{"compound": "2×1 reconstruction of the clean Ge(001) surface", "system": "reaction Si3H8(g) → SiH(SiH3)2* + H* (dissociative adsorption) at the two atoms of one dimer (bare Ge and bare Ge), in-plane supercell area 2.56 nm²", "method": "r2SCAN+rVV10", "Si-Ge distance at the transition state (a bond that the reaction forms) [Å]": 2.80, "H-Ge distance at the transition state (a bond that the reaction forms) [Å]": 1.72, "Si-H distance at the transition state (a bond that the reaction breaks) [Å]": 1.72, "lower bound on the transition state's imaginary frequency [cm-1]": 154}
{"compound": "BPSG oxide with atomic ratios B/Si = 3/14 and P/Si = 2/14 (simulation cell Si28B6P4O75)", "system": "reaction B-O + H2 → B-H + H-O of one molecule with one B-O bond, at a representative 1.37 Å B–O bond, attacked B coordinated by 3 O, leaving O by 1 B and 1 Si, B–O–Si angle 138°", "method": "rev-vdW-DF2 on r2SCAN+rVV10 geometries", "remark": "not checked against measurements; the glass is a bond-switching model", "energy of the molecule beside the bond before it reacts (relative to the free gas and the empty glass) [eV]": -0.06}
{"compound": "Be (beryllium)", "space_group": "P6_3/mmc", "system": "(01-12) facet, reconstructed surface, 2.26 × 10.60 Å in-plane cell, 15.8 Å slab cut between planes separated by 0.44 Å, beryllium site 0.96 Å deeper than the outermost atom", "method": "r²SCAN", "shortest Be-Be distance [Å]": 2.187}
{"compound": "first intermediate in the aqueous cleavage of the Si-Si bond of Si(SiH3)2(OH)-SiH3 (a cluster model of silicon) by OH⁻", "system": "1 further explicit water, etchant at 1 mol/L, associative path; at this point: adduct", "method": "B3LYP-D4/C-PCM", "Si-Si distance (bond to the leaving group) [Å]": 2.360}